Q: What does r2SCAN give for Na₂Pt₄Sb₃(010) (No. 64)?
A: The surface energy is 0.72 J/m².

Q: What does r2SCAN give for CaMg₃O₄(010) (No. 44)?
A: The surface energy is 0.80 J/m².

Q: What does r2SCAN give for Ca₃Au₂Ge₃(130) (No. 63)?
A: The surface energy is 0.80 J/m².

Q: What does r2SCAN give for the (001) surface of Mg2NiIn8 (P4/mmm) (no spin)?
A: The surface energy is 0.43 J/m².